Compound & Symmetry & Case & Method & Result \\
\hline
alpha-Al2O3 & R-3c & Hf on Al's site next to interstitial H, charge -1, spin 1/2, about C1 symmetry, nucleus: O with 3 Al at 1.81 to 1.91 Å and 1 Hf at 2.09 Å, 2.09 Å from the atom with the most spin & DD-PBE0 on HSE06 geometries & isotropic ¹⁷O hyperfine coupling a 1.71 MHz; axial ¹⁷O hyperfine coupling b (A∥ = a + 2b) -5.39 MHz; net spin on the atom (in its Voronoi cell) 0.060 electrons \\
m-hafnium dioxide & - & (Al(Hf)–W(Hf)) defect complex, charge -2, spin 3/2, about C1 symmetry, nucleus: O with 2 Hf at 2.04 to 2.13 Å and 1 W at 2.16 Å, 2.16 Å from the atom with the most spin & HSE06 & isotropic ¹⁷O hyperfine coupling a 2.79 MHz; axial ¹⁷O hyperfine coupling b (A∥ = a + 2b) 1.17 MHz; quadrupole coupling eQVzz/h of ¹⁷O -2.42 MHz; field-gradient asymmetry η 0.49; net spin on the atom (in its Voronoi cell) 0.070 electrons; net s spin on the atom (in its PAW sphere) -0.001 electrons \\